DFT results

m-Hf0.5Zr0.5O2 (-111) slab in vacuum (P21/c, 6 cation layers), Hf/Zr alternate-plane ordering, clean, 1 Zn-for-Hf substitution and 1 V_O per 44 Å² surface unit cell, dopants in the subsurface cation plane (second from the surface)
functional: one-shot HSE06 on r2SCAN+rVV10 orbitals and geometries
remark: the same calculation in r2SCAN+rVV10 missed its lab check
Zn segregation energy relative to the central layer of the film, negative for favorable segregation: -0.343 eV per Zn

a free-standing (101) film of 6 cation layers cut from anatase (I41/amd) TiO2, 2×1 cell, bare, doped with 1 Zn for Ti and 1 O vacancy per 39 Å² cell, dopants in the outermost cation layer
functional: PBEsol on r2SCAN+rVV10 geometries
remark: the same calculation in r2SCAN+rVV10 missed its lab check
Zn segregation energy relative to the central layer of the film, negative for favorable segregation: -0.988 eV per Zn